At the GGA-PBE level, Pt₂GeSi (space group Pmn2₁) (+1.5% biaxial strain in the (010) plane) shows a lattice constant a of 3.710 Å, a lattice constant b of 5.705 Å, a lattice constant c of 6.173 Å, a density of 12.48 g/cm³, a mean distance to the nearest neighbour of 2.473 Å and a shortest distance from Ge to its first shell of neighbours of 2.512 Å.